Task: estimate the r2SCAN on HSE06 geometries result for Ca on Hf's site next to Nb on Hf's site in monoclinic HfO2 (P21/c) (charge 0, spin 1/2, about C1 symmetry) (remark: this charge is never the stable one).
Answer: total calcium spin population 0.00 electrons, total hafnium spin population -0.04 electrons, total niobium spin population 0.00 electrons and total oxygen spin population 1.04 electrons